DFT results

Crystal, Symmetry, Method, Result
Mg13Al16, I-43m, DFT-r2SCAN, V/N 19.2 Å3/atom
VTa2C3, "P-3m1, trigonal", DFT-r2SCAN, calculated band gap 0.00 eV
Zn2SbB3O9, "C2/c, monoclinic", r²SCAN+rVV10, formation energy from the elements -2.12 eV per atom
Hf2TaNbC4, I-4m2, DFT-r2SCAN, shear modulus of elasticity 215 GPa; modulus of elasticity 516 GPa